Computed values

Task: estimate the r²SCAN+rVV10 with HSE06 band edges result for Cu at the Ge position (CuGe) in ordered GeSe₀.₂₅S₀.₇₅ (P1̄, triclinic) (ordered alloy, 2i, first shell of 2 S plus 1 Se averaging 2.48 Å, optimal growth conditions for this defect, elemental-referenced chemical potentials -0.37 eV for Cu and 0 eV for Ge) (remark: the defect may not keep this charge in a larger cell; not checked against measurements).
Answer: formation energy with Fermi level at valence band top (charge +1) 1.40 eV